{"compound": "HfTe3", "space_group": "P21/m", "method": "optB86b-vdW", "heat of formation [eV/atom]": -0.6}
{"compound": "V11HfO18", "space_group": "No. 1", "method": "r2SCAN", "heat of formation [eV/atom]": -2.7}